1. La3Pd3Bi4 [I-43d]: r2SCAN+rVV10 ΔE$_f$ -0.97 eV/atom
2. FeAlO$_3$ [#155]: r2SCAN+U ΔE$_f$ -2.51 eV/atom
3. CaFeSi [#129]: DFT-r2SCAN bulk modulus 63 GPa
4. KAgAuP3 [Cc]: r2SCAN+rVV10 cell volume per atom 21.1 Å³/atom
5. LaCu$_3$Si$_2$ [#191]: DFT-PBE ρ$_{calc}$ 6.55 g/cm^3, signed distance to the hull of all other phases (positive above) 202 meV per atom, E$_{coh}$ per atom 4.28 eV/atom, total DOS at the Fermi energy 0.41 per eV per atom
6. ZrSiO4 [I41/amd]: DFT-HSE06 calculated minimum direct band gap 6.79 eV
7. Cs$_2$Sn$_2$O$_3$ [#166]: DD-r2SCANH with spin-orbit coupling DD-r2SCANH minimum direct gap minus fundamental gap 0.00 eV
8. calcium hydride bromide [#129]: G₀W₀@r2SCAN calculated minimum direct gap minus fundamental gap from G0W0, excluding exciton binding 0.13 eV
9. CaThF$_6$ [#187]: DFT-r2SCAN ρ$_{calc}$ 6.20 g/cm^3, E$_{coh}$ per atom 5.95 eV/atom
10. Rb$_2$NiPdF$_6$ [#160]: r2SCAN+U ΔE$_f$ -2.37 eV/atom
11. MnAl$_2$SiO$_6$ [#5]: r2SCAN+U ΔE$_f$ -2.99 eV/atom
12. Pd3B [Pnma], (010) surface: DFT-r2SCAN surface energy σ 1.57 J/m2
13. La$_3$AgCd$_3$Sn$_2$(11$\bar{2}$0) surface [#189]: DFT-r2SCAN surface energy σ 0.90 J/m2
14. Li$_3$Fe$_5$S$_8$ [#81]: r2SCAN+rVV10 ρ$_{calc}$ 3.02 g/cm^3, E$_{coh}$ per atom 4.20 eV/atom
15. WCo$_2$ZnAl$_4$ [#139]: DFT-r2SCAN ρ$_{calc}$ 7.61 g/cm^3, E$_{coh}$ per atom 4.46 eV/atom, total DOS at the Fermi energy 0.09 per eV per atom
16. RbFe2As2 [I4/mmm]: DFT-r2SCAN ΔE$_f$ -0.40 eV/atom